Q: What does HSE give for Pt substituting for Pd (next to 2 Ge and 9 Pd) in Pd5Ge [C2/m] (1 in 30)?
A: The density of electronic states g(E) within roughly 0.4 eV on either side of the Fermi level is 0.395 states/eV per atom.

Task: estimate the r²SCAN result for a neutral P vacancy (site 2 of 3) in Nb8As3P5 [Cmm2] (32-atom cell).
Answer: density of electronic states g(E) within roughly 0.4 eV on either side of the Fermi level 0.355 states/eV per atom

Q: What does LDA give for Mg2NiIn8 [P4/mmm]?
A: The density of electronic states g(E) within roughly 0.4 eV on either side of the Fermi level is 0.418 states/eV per atom.

Q: What does LDA give for a neutral vacant Sc site (Va(Sc)) in monoclinic YSc4 [C2/m, monoclinic] (30-atom supercell)?
A: The density of electronic states g(E) within roughly 0.4 eV on either side of the Fermi level is 1.857 states/eV per atom.

Task: estimate the r²SCAN+SOC result for hexagonal YZrB4 [P6/mmm, hexagonal].
Answer: density of electronic states g(E) within roughly 0.4 eV on either side of the Fermi level 0.222 states/eV per atom

Q: What does GGA-PBEsol give for a neutral vacant Ti site (Va(Ti)) (site 2 of 2) in orthorhombic Ti3CrN4 [Pmmm, orthorhombic] (32-atom supercell)?
A: The density of electronic states g(E) within roughly 0.4 eV on either side of the Fermi level is 0.409 states/eV per atom, the near-E_F spin polarization is -3.15 %, the net magnetic moment of the simulation cell (spin only) is 7.439 Bohr magnetons and the highest spin moment of any atom is 1.920 Bohr magnetons.

Task: estimate the r²SCAN+D3(BJ)-ATM+SOC result for a Hg atom occupying an In lattice site (Hg(In)) in trigonal La3Rh2In3 [P31m, trigonal] (1 in every 9 substituted).
Answer: density of electronic states g(E) within roughly 0.4 eV on either side of the Fermi level 0.691 states/eV per atom

Task: estimate the MVS result for tetragonal V3WMo4 [P4/mmm, tetragonal].
Answer: density of electronic states g(E) within roughly 0.4 eV on either side of the Fermi level 0.620 states/eV per atom

Task: estimate the GGA-PBEsol result for a Lu atom occupying a U lattice site (Lu(U)) (18-fold site) in hexagonal UCo4B [P6/mmm, hexagonal] (1 in every 6 substituted) (remark: doubtful).
Answer: density of electronic states g(E) within roughly 0.4 eV on either side of the Fermi level 1.182 states/eV per atom, near-E_F spin polarization -29.77 %, net magnetic moment of the simulation cell (spin only) 5.915 Bohr magnetons and highest spin moment of any atom 1.098 Bohr magnetons

Task: estimate the HSE result for a Ge atom occupying an As lattice site (Ge(As)) in tetragonal BaCu6As2 [P4/mmm, tetragonal] (1 in every 8 substituted).
Answer: density of electronic states g(E) within roughly 0.4 eV on either side of the Fermi level 0.201 states/eV per atom

Q: What does GGA-PBEsol give for a neutral vacant Ir site (Va(Ir)) in orthorhombic IrNiCu2Al4 [Cmm2, orthorhombic] (32-atom supercell)?
A: The density of electronic states g(E) within roughly 0.4 eV on either side of the Fermi level is 0.309 states/eV per atom.

Q: What does r²SCAN give for neutral Y on the Pt site (Y(Pt)) (next to 3 Ga, 1 Pd, 3 Pt and 4 Y) in trigonal Y2Pt3PdGa2 [P3m1, trigonal] (32-atom supercell)?
A: The density of electronic states g(E) within roughly 0.4 eV on either side of the Fermi level is 0.465 states/eV per atom.

Q: What does r²SCAN give for a Cu atom occupying a Ni lattice site (Cu(Ni)) (site 2 of 2) in tetragonal TiCoNi6 [P4/mmm, tetragonal] (1 in every 24 substituted)?
A: The density of electronic states g(E) within roughly 0.4 eV on either side of the Fermi level is 0.795 states/eV per atom, the near-E_F spin polarization is -65.37 %, the net magnetic moment of the simulation cell (spin only) is 15.64 Bohr magnetons and the highest spin moment of any atom is 2.156 Bohr magnetons.

Q: What does HISS give for a neutral vacant Rh site (Va(Rh)) in orthorhombic CaMg2Rh [Cmcm, orthorhombic] (32-atom supercell)?
A: The density of electronic states g(E) within roughly 0.4 eV on either side of the Fermi level is 0.396 states/eV per atom.

Q: What does LDA (VWN) give for cubic AgCu4Sn [F-43m, cubic]?
A: The density of electronic states g(E) within roughly 0.4 eV on either side of the Fermi level is 0.369 states/eV per atom.

Task: estimate the GGA-PBEsol result for hexagonal CeRhPb [P-62m, hexagonal].
Answer: density of electronic states g(E) within roughly 0.4 eV on either side of the Fermi level 3.512 states/eV per atom, near-E_F spin polarization 13.61 % and highest spin moment of any atom 0.153 Bohr magnetons

Q: What does r²SCAN+rVV10 give for Ta substituting for Zr (next to 12 Co, 1 Nb and 3 Zr) in Zr3NbCo8 [R3m] (11.1% Ta)?
A: The density of electronic states g(E) within roughly 0.4 eV on either side of the Fermi level is 1.231 states/eV per atom.

Q: What does N12 give for neutral Bi on the Te site (Bi(Te)) (site 4 of 5) in tetragonal La4BiTe7 [P-4m2, tetragonal] (24-atom supercell) (remark: doubtful)?
A: The density of electronic states g(E) within roughly 0.4 eV on either side of the Fermi level is 0.349 states/eV per atom.

Task: estimate the SOGGA result for monoclinic Sc3Pd2Zn7 [C2/m, monoclinic].
Answer: density of electronic states g(E) within roughly 0.4 eV on either side of the Fermi level 0.761 states/eV per atom

Task: estimate the r²SCAN result for tetragonal Cu2Ge [P4/nmm, tetragonal].
Answer: density of electronic states g(E) within roughly 0.4 eV on either side of the Fermi level 0.322 states/eV per atom

Task: estimate the mBEEF result for orthorhombic IrRh [Pmmn, orthorhombic].
Answer: density of electronic states g(E) within roughly 0.4 eV on either side of the Fermi level 1.048 states/eV per atom

Task: estimate the HISS result for orthorhombic IrIn2O6 [Pnnm, orthorhombic] (remark: doubtful: the run may have ended in a false, metastable or unconverged electronic or spin state).
Answer: density of electronic states g(E) within roughly 0.4 eV on either side of the Fermi level 0.166 states/eV per atom

Task: estimate the rVV10 result for cubic Zr6BiSb [Pm-3, cubic].
Answer: density of electronic states g(E) within roughly 0.4 eV on either side of the Fermi level 1.341 states/eV per atom

Q: What does GGA-PBEsol give for a Lu atom occupying a Sc lattice site (Lu(Sc)) in tetragonal Sc2MnPd9 [P4/mmm, tetragonal] (1 in every 4 substituted)?
A: The density of electronic states g(E) within roughly 0.4 eV on either side of the Fermi level is 0.761 states/eV per atom, the near-E_F spin polarization is 6.24 %, the net magnetic moment of the simulation cell (spin only) is 8.01 Bohr magnetons and the highest spin moment of any atom is 3.802 Bohr magnetons.

Q: What does r²SCAN give for tetragonal TaRu2RhAl2 [P4mm, tetragonal]?
A: The density of electronic states g(E) within roughly 0.4 eV on either side of the Fermi level is 0.537 states/eV per atom.

Q: What does HSEsol give for Zr substituting for U in UFeC2 [P4/nmm] (1 in 8)?
A: The density of electronic states g(E) within roughly 0.4 eV on either side of the Fermi level is 0.405 states/eV per atom.

Q: What does GGA-PBEsol give for orthorhombic Si2CGe [Cmm2, orthorhombic]?
A: The density of electronic states g(E) within roughly 0.4 eV on either side of the Fermi level is 0.084 states/eV per atom.

Task: estimate the GGA-PBEsol result for orthorhombic RuPt5 [Amm2, orthorhombic].
Answer: density of electronic states g(E) within roughly 0.4 eV on either side of the Fermi level 1.577 states/eV per atom

Task: estimate the HSE result for a neutral vacant Ag site (Va(Ag)) (site 1 of 2) in tetragonal Ag4Zn3 [I4/mmm, tetragonal] (35-atom supercell) (remark: doubtful).
Answer: density of electronic states g(E) within roughly 0.4 eV on either side of the Fermi level 0.251 states/eV per atom

Task: estimate the LDA result for BaYAu2 [P4/mmm].
Answer: density of electronic states g(E) within roughly 0.4 eV on either side of the Fermi level 0.750 states/eV per atom

Task: estimate the MVS result for monoclinic PtSeTe [P21/m, monoclinic].
Answer: density of electronic states g(E) within roughly 0.4 eV on either side of the Fermi level 0.287 states/eV per atom

Q: What does LDA give for Heusler TiCu2Al?
A: The density of electronic states g(E) within roughly 0.4 eV on either side of the Fermi level is 0.481 states/eV per atom.